We ran ωB97M-V//r²SCAN+rVV10 on the reaction Al(OCH3)* + F* + CH3OH(g) → Al(OCH3)2* + HF(g) at a top Al atom (originally bonded to 4 F and 2 O) on AlOF in the amorphous phase (in a rebuilt form of the surface, 1.39 nm² cell) (remark: not checked against measurements; one site of one small amorphous model) and found that its reaction energy of the ligand's uptake is 0.05 eV. We ran RPBE//r²SCAN+rVV10 on the reaction Hf* + F* + H2(g) → HfH* + HF(g) at a top Hf atom (originally bonded to 5 F and 1 O) on amorphous HfO2 with 6.7 F per nm² (1.19 nm² cell) (remark: not checked against measurements; one patch of a glass that a learned potential made; the surface is metastable, as it has a lower form) and found that its reaction energy of the ligand's uptake is 1.78 eV. We ran RPBE//r²SCAN+rVV10 on the reaction InCl3* + N2H4(g) → InCl3(N2H4)* at a top In atom (originally bonded to 5 O) on clean (111) surface of bixbyite In2O3 (1.78 nm² cell) (remark: not checked against measurements; a state may be metastable; the last uptake includes an O atom's return to its site) and found that its reaction energy of the ligand's uptake is -1.21 eV. When the reaction Sc* + F* + Ga(NMe2)3(g) → Sc(NMe2)* + GaF(NMe2)2(g) at a top Sc atom (originally bonded to 5 F) on ScF3(100) at its fivefold site (1.62 nm² cell) is calculated with RPBE//r²SCAN+rVV10 (remark: not checked against measurements; a state may be metastable), the reaction energy of the ligand's uptake is 0.83 eV.